When a neutral hydrogen interstitial (H_i) in ordered KTa0.5Nb0.5O3 (P4/mmm) (40-atom cell, from the pure elements) is calculated with MACE-MPA-0 (machine-learned potential), the ΔEf is 2.4 eV.
We ran r2SCAN+SOC on a neutral barium vacancy (V_Ba) in BaAg2As2 (I4/mmm) (25-atom cell, from the pure elements) (remark: doubtful: it includes the strain energy of another functional's geometry) and found that its ΔEf is 3.6 eV.
When a neutral native palladium interstitial (Pd_i) in Ta2PdS6 (C2/m) (27-atom cell, from the pure elements) is calculated with PET-MAD-S 1.6 (machine-learned potential) (remark: doubtful: it includes the strain energy of another functional's geometry), the ΔEf is -0.2 eV.
When a neutral O vacancy in rutile GeO2 (P42/mnm) (48-atom cell, Ge-rich) is calculated with PBEsol, the ΔEf is 2.0 eV.
When a neutral Ti interstitial in 1T-TiS2 (P-3m1) (under +1.5% of biaxial strain in the (0001) plane, 27-atom cell, Ti-rich) is calculated with SevenNet-l3i5 (machine-learned potential) (remark: doubtful: it includes the strain energy of another functional's geometry), the ΔEf is -2.8 eV.
When neutral gallium on the arsenic site (Ga_As) (next to 3 Ga and 1 In) in InGa2SbAs2 (P3m1) (24-atom cell, from the pure elements) is calculated with LDA, the ΔEf is 1.4 eV.
We ran r2SCAN+rVV10 on a neutral native cesium interstitial (Cs_i) in Cs2GeCl6 (caesium hexachlorogermanate) (Fm-3m) (36-atom cell, from the pure elements) (remark: doubtful: it includes the strain energy of another functional's geometry) and found that its ΔEf is 0.0 eV.
When neutral germanium on the titanium site (Ge_Ti) in HfTi2GeO8 (P2/m) (24-atom cell, from the pure elements) is calculated with PBEsol (remark: doubtful: it includes the strain energy of another functional's geometry), the ΔEf is 4.3 eV.
When a neutral hydrogen interstitial (H_i) in ordered W0.75Mo0.25STe (Pm) (24-atom cell, from the pure elements) is calculated with r2SCAN (remark: doubtful: it includes the strain energy of another functional's geometry), the ΔEf is 1.0 eV.
When a neutral Hf-on-Ti antisite (site 1 of 2) in HfWTi2O8 (Cmm2) (24-atom cell, from the pure elements) is calculated with PBEsol (remark: doubtful), the ΔEf is -0.5 eV.
We ran PBEsol on neutral aluminum on the nickel site (Al_Ni) in RuNiAl3 (I4mm) (25-atom cell, from the pure elements) and found that its ΔEf is 1.5 eV.
We ran r2SCAN on a neutral carbon vacancy (V_C) (site 2 of 2) in Ta6C2N (P312) (27-atom cell, from the pure elements) and found that its ΔEf is 2.5 eV.